DFT results

* monoclinic VNa3Cl6 (space group P2_1/c): r2SCAN+rVV10 atomic volume 21.9 Å3/atom
* cubic Co4N (space group Pm-3m): r2SCAN atomic volume 10.2 Å3/atom